Computed values

PET-OMAD-S (machine-learned potential) run on HfTa2NbC4 (#47) (remark: without LO-TO splitting) finished: highest optical phonon frequency at Γ = 658 cm-1
DFT-r2SCAN run on Ta2Al3In (#69) (remark: without LO-TO splitting) finished: highest optical phonon frequency at Γ = 353 cm-1
PET-MAD-S 1.6 (machine-learned potential) run on Al4NP2As (#115) (remark: without LO-TO splitting) finished: highest optical phonon frequency at Γ = 555 cm-1
PET-OMAD-S (machine-learned potential) run on MoB4 (molybdenum tetraboride) (#194) (remark: without LO-TO splitting) finished: highest optical phonon frequency at Γ = 930 cm-1
DFT-PBEsol run on VTiCN (R3m), at 7.5 GPa (remark: without LO-TO splitting) finished: highest optical phonon frequency at Γ = 737 cm-1
DFT-HSE06 run on CsRbHOCl (#1) (remark: doubtful: the cell may not be fully relaxed; without LO-TO splitting) finished: highest optical phonon frequency at Γ = 3846 cm-1
DFT-PBEsol run on Sc2TiAlN (#123) (remark: without LO-TO splitting) finished: highest optical phonon frequency at Γ = 582 cm-1
DFT-PBEsol run on MgLuNO (#26), using the MgLaNO cell parameters (remark: without LO-TO splitting) finished: highest optical phonon frequency at Γ = 488 cm-1
DFT-r2SCAN run on AgSnGaF6 (P3), -3% biaxial strain in the (0001) plane (remark: without LO-TO splitting) finished: highest optical phonon frequency at Γ = 544 cm-1
PET-OMAD-S (machine-learned potential) run on Au2In3Sb (R3m) (remark: without LO-TO splitting) finished: highest optical phonon frequency at Γ = 129 cm-1
PET-OMAD-S (machine-learned potential) run on InGeTe2 (R-3m) (remark: without LO-TO splitting) finished: highest optical phonon frequency at Γ = 150 cm-1
DFT-r2SCAN run on Ga2AlPSb2 (#44) (remark: without LO-TO splitting) finished: highest optical phonon frequency at Γ = 376 cm-1
PET-OMat-S (machine-learned potential) run on CoIn4 (#221) (remark: without LO-TO splitting) finished: highest optical phonon frequency at Γ = 270 cm-1
PET-OMat-S (machine-learned potential) run on Sn4SSeTe2 (#166), P = 1.5 GPa (remark: without LO-TO splitting) finished: highest optical phonon frequency at Γ = 191 cm-1
DFT-r2SCAN run on BeZn4S4Se (R3m) (remark: without LO-TO splitting) finished: highest optical phonon frequency at Γ = 587 cm-1
HSE12 run on TaMo2SiC4 (P3m1) (remark: without LO-TO splitting) finished: highest optical phonon frequency at Γ = 752 cm-1